{"compound": "GeHf3O8", "space_group": "C2, no. 5", "system": "neutral vacant Hf site (site 1 of 2), 24-atom cell, from the pure elements", "method": "PBEsol", "remark": "doubtful: it includes the strain energy of another functional's geometry", "defect formation energy [eV]": 16.62}
{"compound": "Mo3TaS6Se2", "space_group": "Pm, no. 6", "system": "neutral interstitial Mo, 24-atom cell, from the pure elements", "method": "optB88-vdW", "remark": "doubtful: it includes the strain energy of another functional's geometry", "defect formation energy [eV]": 0.92}
{"compound": "Sn4S5Se3", "space_group": "Pm, no. 6", "system": "neutral Se antisite on the Sn site (site 3 of 4), 24-atom cell, from the pure elements", "method": "PBE+D3", "remark": "doubtful: it includes the strain energy of another functional's geometry", "defect formation energy [eV]": 1.79}
{"compound": "WN", "space_group": "P63/mmc, no. 194", "system": "neutral vacant W site, 36-atom cell, N-rich", "method": "PET-MAD-S 1.6 (machine-learned potential)", "defect formation energy [eV]": -1.96}
{"compound": "Ti3ZrO8", "space_group": "Pm, no. 6", "system": "neutral vacant O site (site 2 of 8), 24-atom cell, from the pure elements", "method": "r2SCAN", "defect formation energy [eV]": 6.32}
{"compound": "Mn2SrO4", "space_group": "C2/c, no. 15", "system": "neutral vacant Sr site, 28-atom cell, from the pure elements", "method": "PBE", "defect formation energy [eV]": 7.01}
{"compound": "AlScO3", "space_group": "R3c, no. 161", "system": "neutral vacant Sc site, 40-atom cell, from the pure elements", "method": "MACE-MPA-0 (machine-learned potential)", "defect formation energy [eV]": 12.42}
{"compound": "YBiO2Te", "space_group": "I4mm, no. 107", "system": "neutral vacant Y site, 25-atom cell, from the pure elements", "method": "PET-OMat-S (machine-learned potential)", "defect formation energy [eV]": 8.45}
{"compound": "orthorhombic BaSi2", "space_group": "Pnma", "system": "neutral Si vacancy (site 3 of 3), 24-atom cell, Ba-rich", "method": "PBE", "defect formation energy [eV]": 0.56}
{"compound": "TiHfSi2O8", "space_group": "I-4m2, no. 119", "system": "neutral vacant Si site (site 1 of 2), 36-atom cell, from the pure elements", "method": "PET-OMat-S (machine-learned potential)", "defect formation energy [eV]": 13.52}
{"compound": "WIrO5", "space_group": "Amm2, no. 38", "system": "neutral vacant O site (next to 2 Ir and 1 W), 28-atom cell, from the pure elements", "method": "LDA", "remark": "doubtful: it includes the strain energy of another functional's geometry", "defect formation energy [eV]": 3.40}
{"compound": "hexagonal Ni2P", "system": "neutral P antisite on the Ni site (11-fold site), 27-atom cell, Ni-rich", "method": "PBEsol", "defect formation energy [eV]": 4.15}
{"compound": "Nb3TaS4Se4", "space_group": "P3m1, no. 156", "system": "neutral interstitial S, 36-atom cell, from the pure elements", "method": "r²SCAN+D3(BJ)", "defect formation energy [eV]": 1.71}
{"compound": "CdNaP", "space_group": "P63mc, no. 186", "system": "neutral vacant Na site, 24-atom cell, from the pure elements", "method": "PBEsol+D3(BJ)", "remark": "doubtful: it includes the strain energy of another functional's geometry", "defect formation energy [eV]": 2.44}
{"compound": "SiO2", "space_group": "P6322, no. 182", "system": "neutral vacant O site (site 2 of 2), 36-atom cell, Si-rich", "method": "PBE+D3(BJ)", "remark": "doubtful: it includes the strain energy of another functional's geometry", "defect formation energy [eV]": 1.17}
{"compound": "InGaPAs", "space_group": "P3m1", "system": "neutral Ga-on-As antisite (next to 3 Ga and 1 In), 32-atom cell, from the pure elements", "method": "PBEsol", "remark": "doubtful: it includes the strain energy of another functional's geometry", "defect formation energy [eV]": 1.68}
{"compound": "HfTiSi4", "space_group": "Amm2", "system": "neutral Hf vacancy, 30-atom cell, from the pure elements", "method": "r2SCAN", "remark": "doubtful: it includes the strain energy of another functional's geometry", "defect formation energy [eV]": 3.18}
{"compound": "Al5GaP6", "space_group": "P3m1, no. 156", "system": "neutral vacant Al site (site 3 of 5), 36-atom cell, from the pure elements", "method": "PBE", "remark": "doubtful: it includes the strain energy of another functional's geometry", "defect formation energy [eV]": 4.92}
{"compound": "Ge3Si5", "space_group": "Cm, no. 8", "system": "neutral vacant Si site (site 5 of 5), 32-atom cell, Ge-rich", "method": "PBE", "remark": "doubtful: it includes the strain energy of another functional's geometry", "defect formation energy [eV]": 2.33}
{"compound": "fluorite CeO2", "system": "neutral Cu interstitial, 24-atom cell, Ce-rich", "method": "PBEsol", "defect formation energy [eV]": 2.87}
{"compound": "LiH", "space_group": "R-3m", "system": "neutral H vacancy, under -2.4% of biaxial strain in the (111) plane, 54-atom cell, H-rich", "method": "LDA", "remark": "doubtful: it includes the strain energy of another functional's geometry", "defect formation energy [eV]": 1.81}
{"compound": "Ge5SiN8", "space_group": "I-4, no. 82", "system": "neutral vacant Ge site (site 1 of 2), 28-atom cell, from the pure elements", "method": "PBE", "defect formation energy [eV]": 7.58}
{"compound": "CrO3", "space_group": "Ama2, no. 40", "system": "neutral vacant O site (site 3 of 3), 32-atom cell, O-rich", "method": "r²SCAN+rVV10", "remark": "doubtful", "defect formation energy [eV]": 2.24}
{"compound": "AuPt3Sr4As4", "space_group": "Pmm2, no. 25", "system": "neutral vacant As site (site 3 of 4), 24-atom cell, from the pure elements", "method": "PBEsol", "remark": "doubtful: it includes the strain energy of another functional's geometry", "defect formation energy [eV]": 3.19}
{"compound": "Zn5Mg2O7", "space_group": "R3m, no. 160", "system": "neutral vacant O site (site 3 of 7), 42-atom cell, from the pure elements", "method": "r2SCAN", "defect formation energy [eV]": 4.12}
{"compound": "2H-InAs", "system": "neutral As antisite on the In site, under -3% of biaxial strain in the (0001) plane, 36-atom cell, In-rich", "method": "PBE", "remark": "doubtful", "defect formation energy [eV]": 1.78}
{"compound": "RuIr", "space_group": "P-6m2", "system": "neutral Ir vacancy, 36-atom cell, Ir-rich", "method": "SevenNet-l3i5 (machine-learned potential)", "defect formation energy [eV]": 1.69}
{"compound": "Zn4RbAs3", "space_group": "P4/mmm, no. 123", "system": "neutral H interstitial, 32-atom cell, from the pure elements", "method": "r²SCAN+rVV10", "remark": "doubtful: it includes the strain energy of another functional's geometry", "defect formation energy [eV]": 1.02}
{"compound": "AlSb", "space_group": "Cmc21, no. 36", "system": "neutral interstitial Sb, under +0.5% of biaxial strain in the (11-20) plane, 32-atom cell, Al-rich", "method": "LDA", "remark": "doubtful: it includes the strain energy of another functional's geometry", "defect formation energy [eV]": 2.84}
{"compound": "BiAlMg14", "space_group": "P-6m2, no. 187", "system": "neutral vacant Mg site (next to 1 Al, 1 Bi and 10 Mg), 32-atom cell, from the pure elements", "method": "PET-MAD-S 1.6 (machine-learned potential)", "defect formation energy [eV]": 0.75}
{"compound": "LiCuO", "space_group": "Cmme", "system": "neutral O vacancy, 24-atom cell, from the pure elements", "method": "MACE-MPA-0 (machine-learned potential)", "defect formation energy [eV]": 4.39}
{"compound": "NaCl-type SnTe", "system": "neutral Li interstitial, 32-atom cell, Sn-rich", "method": "PBEsol", "remark": "doubtful", "defect formation energy [eV]": -0.40}